ωB97M-V//ωB97X-D3(BJ) gives dissociative electron attachment to gas-phase Ta(SH)3 producing Ta(SH)2⁻ and SH (remark: not checked against measurements; a ground state's spin is unsure; the neutral has a lower form) a reaction threshold energy from thermochemistry at 0 K of 2.48 eV.

r²SCAN gives an Ag(Ta) center in B-tantalum pentoxide (remark: the spin is unsure) a number of singly occupied orbitals in the +3 charge state of 1, a number of singly occupied orbitals in the -1 charge state of 1, a number of singly occupied orbitals in the -3 charge state of 1, a number of singly occupied orbitals in the -4 charge state of 0.0, a local magnetic moment on the Ag atom in charge state +3, within its PAW sphere of 0.13 μB and a local magnetic moment on the Ag atom in charge state -1, within its PAW sphere of 0.34 μB.

ωB97M-V//ωB97X-D3(BJ) gives formation of the Cl⁺ fragment ion from gaseous NbCl5⁺ by neutral loss of NbCl4 (remark: not checked against measurements) a 0 K dissociation energy of 5.52 eV.

RPBE predicts that a S(Ti) center in rocksalt titanium carbide (Fm-3m) (remark: not checked against measurements) has a trace of the relaxation volume tensor of 2.7 Å³, a formation energy sensitivity to equibiaxial tensile strain in the (001) plane, ∂E_form/∂ε of -61 meV/% and a strain derivative of the defect formation energy under uniaxial tension along [100] of -25 meV/%.

LAK on r²SCAN geometries gives an O atom (bonded to 1 In, 1 Ga and 2 Zn; 3.47 Å from the defect) at an O vacancy holding one H (charge -1; as H on metal; the missing O was bonded to 4 Zn; nearest metals Zn at 1.5 Å, Zn at 1.7 Å, In at 2.1 Å, Zn at 2.7 Å and Zn at 3.3 Å) in amorphous In-Ga-Zn oxide (In:Ga:Zn = 1:1:4) (remark: such values missed their lab check; a learned potential made the glass; it may ionize in a larger cell; metals trap two of the electrons, and in HSE06 such forms are almost never as stable as charge +1) an oxygen-17 quadrupolar coupling C_Q of 2.43 MHz.

ωB97M-V//ωB97X-D3(BJ) predicts that gaseous Pd(PF3)2 (name: bis(trifluorophosphine)palladium) (remark: not checked against measurements) has a vertical IE of 9.20 eV, an adiabatic ionization energy of 8.34 eV, an EA_v of 0.37 eV, an adiabatic electron affinity (AEA) of 0.68 eV and an anion vertical electron detachment energy (VEDE) of 0.99 eV.

r²SCAN+rVV10 gives the reaction Hf* + 4 F* + 2 SiBr4(g) → Hf vacancy + HfF2Br2(g) + 2 SiFBr3(g) at a top Hf atom (originally bonded to 6 F) on HfF4(100) (1.52 nm² cell) (remark: this method missed its lab check on which materials etch) an energy change of the overall reaction per etched atom of 2.91 eV.

ωB97M-V//PBE0-D3(BJ) gives the gas-phase reaction TiCl3(OEt) → TiCl2(OEt) + Cl a BDE_298 of 370.1 kJ/mol, a ΔG (298 K, 1 bar) of 327 kJ/mol, a ΔG (500 K, 1 bar) of 298 kJ/mol and a ΔG (700 K, 1 bar) of 269 kJ/mol.